With M06-2X, we obtain for a neutral tellurium vacancy defect (site 2 of 2) in ScAgTe2 (space group P2/m, #10) (cell size N_atoms = 32) a theoretical widest gap near the Fermi level of 3.106 eV and a theoretical gap between filled and empty levels of 3.106 eV. With DFT (LDA), we obtain for the (010) surface of Cd2HgS2Te (space group Imm2, #44) (film thickness 12.9 Å) an ionization energy of 5.3 eV. With rev-vdW-DF2, we obtain for Mg4AlGa3Te4Se6 (space group Cm, #8) a theoretical band gap of 0.0 eV. Calculations on the (100) surface of CuInTe2 (space group Pmn2_1, #31) (film thickness 8.8 Å) with DFT (LDA) yield an ionization energy of 4.8 eV. With rVV10, we obtain for a nanosheet of HgPF6Br (space group P1, #1) (2-layer) a cleavage energy of 0.6 J/m2. With DFT-PBEsol, we obtain for a neutral nitrogen vacancy defect (site 3 of 4) in ScIn6GaN8 (space group C2/m, #12) (relative to the pure elements, supercell of 32 atoms) a formation energy of 1.9 eV. With DFT-HSE06, we obtain for an arsenic atom occupying an antimony lattice site (site 1 of 2) in Ca8Sb5Te (space group I-4, #82) (1/10 substitution) a substitution energy of -0.2 eV. With SevenNet-l3i5+D3(BJ) (machine-learned potential), we obtain for a tellurium atom occupying a phosphorus lattice site (site 1 of 2) in CaP (space group P-62m, #189) (1/18 substitution) a substitution energy of -0.1 eV. With DFT-PBEsol, we obtain for the (010) surface of AlBN2 (space group Pc, #7) (film thickness 11.3 Å) a surface energy of 2.4 J/m2. With BLYP, we obtain for a neutral In vacancy (next to 3 Ag, 5 Au and 4 In) in Au5Ag4In3 (space group Cm) (36-atom cell, from the pure elements) (remark: doubtful: it includes the strain energy of another functional's geometry) a formation energy of -0.6 eV. With DFT-r2SCAN, we obtain for the (110) surface of La2NiSn4 (space group Amm2, #38) (film thickness 6.4 Å) a surface energy of 0.8 J/m2. With PBEsol+D3(BJ), we obtain for a neutral La vacancy in LaSe2 (space group C2/m) (24-atom cell, Se-rich) (remark: doubtful: it includes the strain energy of another functional's geometry) a formation energy of 3.2 eV.